Calculations on cubic Sr₃BiBr₃ [#214] with r2SCAN+rVV10 yield a formation energy of -1.94 eV per atom.
Calculations on monoclinic Hg₈Cd₃IrTe₈S₄ [#8] with r2SCAN+rVV10 yield a formation energy of -0.20 eV per atom.
Experimentally, BiOBr (P4/nmm) has a formation enthalpy of -297 kJ/mol. With r2SCAN+rVV10, we obtain for matlockite-type bismuth(III) oxybromide a formation energy of -1.29 eV per atom.
With DFT (r2SCAN), we obtain for Zr5Ga4 [P63/mcm] a formation energy of -0.62 eV per atom.